Within r2SCAN+rVV10, orthorhombic Gd2O5Ti (face: (1 0 1)) is found to have a (101) surface energy (lowest-energy termination) of 1.32 J/m2.